{"formula": "CsRbGdLuO4", "sg": "P2/m", "xc": "r2SCAN+rVV10", "K0 [GPa]": 91}
{"formula": "Mg3Ni3Al2", "sg": "R-3m", "xc": "r²SCAN", "K0 [GPa]": 104}
{"formula": "Cu16Cd8Sn7MoTe24Se8", "sg": "Cm", "xc": "r2SCAN+rVV10", "K0 [GPa]": 55}
{"formula": "Zr4GaSi3", "sg": "Cm", "xc": "r²SCAN", "K0 [GPa]": 142}
{"formula": "CuMgF6", "sg": "P-1", "xc": "r2SCAN+rVV10", "K0 [GPa]": 49}
{"formula": "AlTaO4", "sg": "C2/m", "xc": "r2SCAN+rVV10", "K0 [GPa]": 205}
{"formula": "ZrTa2C3", "sg": "C2/m", "xc": "r²SCAN", "K0 [GPa]": 302}
{"formula": "EuBi17Sb6Se35Br", "sg": "Pm", "xc": "r2SCAN+rVV10", "K0 [GPa]": 30}
{"formula": "Cu2ReCl6", "sg": "P321", "xc": "r2SCAN+rVV10", "K0 [GPa]": 27}
{"formula": "Hf3Zn3N", "sg": "Fd-3m", "xc": "r²SCAN", "K0 [GPa]": 150}
{"formula": "La5Se2S5", "sg": "C2/m", "xc": "PBEsol", "K0 [GPa]": 69}
{"formula": "YZr4C4N", "sg": "I4/mmm", "xc": "PBEsol", "K0 [GPa]": 219}
{"formula": "Li3Zn4VS8", "sg": "P-4", "xc": "r²SCAN", "K0 [GPa]": 49}
{"formula": "Ni2GaBi", "sg": "P4/nmm", "xc": "r²SCAN", "K0 [GPa]": 49}
{"formula": "Ba5Mg18Ge13", "sg": "P-62m", "xc": "r²SCAN", "K0 [GPa]": 50}
{"formula": "NiHg3", "sg": "P-3m1", "xc": "r²SCAN", "K0 [GPa]": 59}
{"formula": "FeNi3Pd2", "sg": "C2/m", "xc": "r²SCAN", "K0 [GPa]": 194}
{"formula": "WFe3B4", "sg": "Pm", "xc": "r²SCAN", "K0 [GPa]": 246}
{"formula": "Li3Cr2VO6", "sg": "C2/m", "xc": "r2SCAN+U", "K0 [GPa]": 136}
{"formula": "CuZn2InSe4", "sg": "I-42m", "xc": "r²SCAN", "K0 [GPa]": 63}
{"formula": "HoNi4In", "sg": "F-43m", "xc": "r²SCAN", "K0 [GPa]": 152}
{"formula": "half-Heusler TaFeSb", "xc": "r²SCAN", "K0 [GPa]": 190}
{"formula": "HfTi2Hg2C2", "sg": "R-3m", "xc": "r²SCAN", "K0 [GPa]": 132}
{"formula": "Mg5Cd2NiO8", "sg": "P4/mmm", "xc": "r2SCAN+U", "K0 [GPa]": 160}
{"formula": "Hf2TiO6", "sg": "P-1", "xc": "r²SCAN", "K0 [GPa]": 180}
{"formula": "Zr2O2SeS", "sg": "P4/nmm", "xc": "r2SCAN+rVV10", "K0 [GPa]": 79}
{"formula": "TaVB2", "sg": "Cmcm", "xc": "PBEsol", "K0 [GPa]": 296}
{"formula": "MgAl2SnO6", "sg": "R3", "xc": "r²SCAN", "K0 [GPa]": 209}
{"formula": "Sc2SiS", "sg": "Cmcm", "xc": "r²SCAN", "K0 [GPa]": 104}
{"formula": "W4As", "sg": "P4/nmm", "xc": "r²SCAN", "K0 [GPa]": 105}
{"formula": "Li2WO4(II)", "xc": "r²SCAN", "K0 [GPa]": 76}
{"formula": "Mg2VRh4Al", "sg": "Fd-3m", "xc": "r²SCAN", "K0 [GPa]": 184}